First-principles data

Task: estimate the rev-vdW-DF2 + harmonic transition-state theory result for phosphorus diffusion from below toward the Rh(100) surface (phosphorus at 1.7 atoms/nm², subsurface-to-surface, from the lowest-energy site 2.15–4.3 Å deep to the lowest-energy surface site) (remark: not checked against measurements; a host atom moved far off its site; the saddle leads to a state with a displaced host atom).
Answer: log10 of the rate constant in s⁻¹ (200 °C) 7.2, log10 of the rate constant in s⁻¹ (300 °C) 8.2 and log10 of the rate constant in s⁻¹ (400 °C) 8.9

Task: estimate the rev-vdW-DF2 + harmonic transition-state theory result for Cl diffusion into the Si-terminated C54-TiSi2(111) surface (axes a < b < c, 1.5 Cl atoms/nm², from its most stable site on the surface to that 2.15 to 4.3 Å deep) (remark: not checked against measurements; the clean surface is partly reconstructed; the saddle leads to a state with a displaced host atom).
Answer: log10 of the rate constant in s⁻¹ (200 °C) -39.9, log10 of the rate constant in s⁻¹ (300 °C) -30.8 and log10 of the rate constant in s⁻¹ (400 °C) -24.4